Computed values

r²SCAN+rVV10 gives (Ba, Hf) co-substituted perovskite SrTiO₃ (1 Ba on Sr sites and 1 Hf on Ti sites per 8 formula units) (one quasi-random cell, stress-free, space group R3) (remark: not checked against measurements) an effective coordination number of Ba of 11.6, a largest displacement of Ba from its ideal site of 0.08 Å, a mean bond length of Ti of 1.950 Å, a shortest bond of Ti of 1.873 Å, an effective coordination number of Ti of 5.7 and a largest displacement of Ti from its ideal site of 0.14 Å.